Simulation summary

formula  space group  case  theory  result
Sc4TiTaMo4C10  R-3m  -  r²SCAN  calculated energy band gap 0.0 eV
MgTa2O4  Pbcn  -  r²SCAN  E_form -2.7 eV per atom
ScNbN2  P2_1/m  spin polarization neglected  r²SCAN  cell volume per atom 11 Å³/atom
RuNbO5  P-1  -  r²SCAN  ρ_calc 5.66 g/cm3; energy relative to competing phases 46 meV atom⁻¹; cohesive energy 5.76 eV per atom
HfWC2  P63/mmc  -  r²SCAN  E_form -0.6 eV per atom
Ba3LaSb3  R3c  -  HSE06  calculated min. direct gap 1.13 eV
MnTi2O6  Pnnm  -  r²SCAN  cell volume per atom 10 Å³/atom
Si2BP  I-42d  -  PBEsol, with HSE06's band energies  acoustic-mode share of the resistance to electron transport, to the nearest 5 percent 20 %; electron momentum relaxation time 180 fs; μ_e (best axis, full e–ph matrix elements) 1500 cm²/(V s); absolute value of the Seebeck coefficient S at n = 10¹⁸ cm⁻³ (n-type, same model) 380 uV/K; HSE06 electron DOS effective mass 0.59 m_0; μ_n in the basal plane of a hexagonal, trigonal or tetragonal structure 1500 cm²/(V s)
Ti2NbWC4  P6_3/mmc  -  r²SCAN  calculated energy band gap 0.0 eV
Zn2SeS  P-4m2  -  r²SCAN  net spin moment 0.0 μ_B/atom
ScAsS  P3m1  spin-orbit: if heavy  r2SCAN with the coupling to phonons  Sommerfeld constant from r2SCAN with any spin-orbit coupling correction included 3.35 mJ/(mol K²)
La2NpO4S  P4/mmm  -  r2SCAN+U  bulk modulus B_0 105 GPa